First-principles data

Formula, Theory, Remark, Upper-limit log10 k (k in s⁻¹) at 300 °C with 100 Pa of N2 as bath gas
gas-phase reaction SiH3I → SiH2I + H, a collision-limit estimate on CCSD(T)//PBE0-D3(BJ) with Lindemann falloff, not checked against measurements, -20.0